Simulation summary

revPBE run on rhombohedral CdZnSn2O6 (R3) finished: formation energy = -1.31 eV/atom